DFT results

According to r2SCAN+rVV10, VNi3P3 (space group Cm, no. 8) (remark: the magnetic order is undecided) has a magnetic moment of 0.0 μB per atom. At the PBEsol level, Ti2CrGa5 (space group P4/mmm, no. 123) shows a magnetic moment of 0.0 μB per atom. At the r2SCAN level, Ta2Mn3Co (space group R-3m) shows a magnetic moment of 1.2 μB per atom. At the r2SCAN level, Co5AlSi2 (space group Immm) shows a magnetic moment of 0.7 μB per atom. At the r2SCANh level, spinel Sn3N4 (space group Fd-3m) shows a magnetic moment of 0.0 μB per atom. According to r2SCAN, BaPdSc2O6 (space group Cmcm, no. 63) has a magnetic moment of 0.0 μB per atom. At the r2SCAN+U level, Al2TiO4 (space group Fd-3m, no. 227) (remark: the magnetic order is undecided) shows a magnetic moment of 0.3 μB per atom. At the HSE06 level, Al2VO4 (space group Pmmn, no. 59) shows a magnetic moment of 0.0 μB per atom. At the r2SCAN level, Sc3Zr3Si2P4S24Cl (space group P1, no. 1) shows a magnetic moment of 0.0 μB per atom. According to r2SCAN, YHfNi2Si2 (space group P-6m2, no. 187) has a magnetic moment of 0.0 μB per atom. At the r2SCAN+rVV10 level, Ba2MnAuTe2F3 (space group C2/m, no. 12) shows a magnetic moment of 0.0 μB per atom. According to r2SCAN, MnGaB (space group I4/mmm, no. 139) has a magnetic moment of 0.0 μB per atom.